Calculated properties

SiH [No. 164], (0001) biaxial strain, ε_∥ = -3%, ε_⊥ = 0 | rev-vdW-DF2 | average electron effective mass 0.30 m_0
8H-ZnS, biaxially strained by +2.4% in the (0001) plane | r2SCAN meta-GGA | average electron effective mass 0.19 m_0 [experimental value: unstrained ZnS (phase not stated): electron mass = 0.28 m_e (at Γ)]